First-principles data

Compound & Symmetry & Case & Theory & Remark & Result \\
\hline
W2S3Se & Cm & - & PBE+D3(BJ) & - & volume 18 Å³/atom \\
TaNbCN & P3m1 & -0.5% uniaxial strain along [1-100] & PET-OMAD-S (machine-learned potential) & - & energy relative to the unstrained cell 0.272 meV/atom; uniaxial stress, positive in tension -1.827 GPa \\
lanthanum lutetium yttrium oxide LaLuY2O6 & Pm & uniaxially strained by -2% along [010] & DFT (PBEsol) & doubtful & mean electron mass 0.97 m_e \\
rhenium nickel antimonide ReNiSb & F-43m & - & RPBE & without LO-TO splitting & top optical phonon 197 cm-1 \\